Simulation summary

Zr36ReAl17C18 [Amm2, no. 38] | r2SCAN (remark: the magnetic order is undecided) | magnetic moment 0.01 μB/atom
K2BeC6H3 [P-3c1] | r2SCAN+rVV10 | magnetic moment 0.00 μB/atom